Computed values

formula, symmetry, system, method, remark, result
low-density amorphous structure of InGaZnO4 at 4.75 grams per cubic centimetre, -, "O atom (of a hydroxyl; neighbours Ga at 1.93 Å (which has 4 O), Zn at 2.18 Å (4 O); H at 0.975 Å; 0.98 Å from the defect) at interstitial H (charge +1; as a hydroxyl; nearest metals Ga at 2.4 Å, Zn at 2.5 Å, Zn at 2.7 Å, Zn at 2.7 Å and Zn at 3.2 Å), 1 eV broadening, energy scale calibrated to ZnO's measured peak", r2SCAN with a full core hole, such values missed their lab check; a learned potential made the glass, O K-edge absorption threshold (taken at a cross-section of 0.25 Mb) 533.50 eV; normalized first moment of the O K-edge XAS spectrum over 528–548 eV 538.90 eV; O K-edge XANES peak energy (peak 1 of 2) 535.4 eV; O K-edge XAS peak position (peak 2 of 2) 538.5 eV
4H-SiC, P63mc, "interstitial Au, net spin 1 μB at charge +2 and 0 μB at charge +1, in a metastable form at charge +1", DD-r2SCAN, such values missed their lab check, "vertical transition energy for radiative electron capture, initial charge state +2 2.54 eV; vertical defect-to-conduction-band transition energy, initial charge +1 3.18 eV; vertical optical emission energy, defect to valence band, charge +1 before capture 0.32 eV; vertical optical transition energy for hole ionization at q = +2 0.97 eV"
reaction cyclo[C(CH(CH3)2)CHCH2C(CH3)CHCH]* → cymene* + H* on Ru(10-15), -, cymene: p-cymene, r2SCAN+rVV10//rev-vdW-DF2, not checked against measurements, ΔrE for separately adsorbed species -0.57 eV
"tetragonal ZrO2:Ce (P42/nmc, Ce at 6.25% of cations)", -, "clamped to the polar phase's (111) plane at +3% biaxial strain, in its own lowest orientation, one quasi-random Zr30Ce2O64 cell", r2SCAN+rVV10, "the tetragonal cell is distorted, and is tetragonal only on average", ρ 5.983 g/cm³; effective polar vibrational mode frequency 263 1/cm